Ga$_{2}$SiSrZn [Imm2] | DFT (r2SCAN) | field gradient Vzz (Sr) 2.18 ×10²¹ V/m² | field gradient's asymmetry (Sr) 0.43 | quadrupole coupling size (Sr) 16.1 MHz | highest NQR line (Sr) 2.64 MHz | field gradient Vzz (Zn) -3.29 ×10²¹ V/m² | field gradient's asymmetry (Zn) 0.19
C$_{8}$H$_{12}$CuN$_{6}$O$_{8}$ [P2$_{1}$/c] | r2SCAN+rVV10 | field gradient Vzz (Cu) -12.6 ×10²¹ V/m² | field gradient's asymmetry (Cu) 0.02 | quadrupole coupling size (Cu) 67.2 MHz | highest NQR line (Cu) 33.6 MHz
Ca3YSc3Te8 [R-3m] | r2SCAN+rVV10 | field gradient Vzz (Ca) 0.33 ×10²¹ V/m² | field gradient's asymmetry (Ca) 0.43 | quadrupole coupling size (Ca) 0.329 MHz | highest NQR line (Ca) 0.069 MHz | field gradient Vzz (Y) -0.25 ×10²¹ V/m² | field gradient's asymmetry (Y) 0.00
AcFe$_{2}$O$_{6}$Y [Cm] | r2SCAN+U | field gradient Vzz (Y) -4.95 ×10²¹ V/m² | field gradient's asymmetry (Y) 0.78 | field gradient Vzz (Fe) -1.31 ×10²¹ V/m² | field gradient's asymmetry (Fe) 0.29 | field gradient Vzz (Ac) -30.4 ×10²¹ V/m² | field gradient's asymmetry (Ac) 0.51
GaPTeS3 [P1, triclinic] | r2SCAN+rVV10 | field gradient Vzz (Te) -70.3 ×10²¹ V/m² | field gradient's asymmetry (Te) 0.99
Cl$_{8}$Li$_{2}$NpSr [P2/m] | r2SCAN+U | field gradient Vzz (Li) -0.051 ×10²¹ V/m² | field gradient's asymmetry (Li) 0.95 | quadrupole coupling size (Li) 0.049 MHz | highest NQR line (Li) 0.028 MHz | field gradient Vzz (Sr) -5.83 ×10²¹ V/m² | field gradient's asymmetry (Sr) 0.94
BaCa$_{12}$ [I4/mmm] | DFT (r2SCAN) | field gradient Vzz (Ba) 2.91 ×10²¹ V/m² | field gradient's asymmetry (Ba) 0.00 | quadrupole coupling size (Ba) 16.6 MHz | highest NQR line (Ba) 8.29 MHz
LaAuZn [P63/mmc] | DFT (r2SCAN) | field gradient Vzz (La) 2.98 ×10²¹ V/m² | field gradient's asymmetry (La) 0.00 | quadrupole coupling size (La) 14.8 MHz | highest NQR line (La) 3.18 MHz | field gradient Vzz (Zn) 10.6 ×10²¹ V/m² | field gradient's asymmetry (Zn) 0.00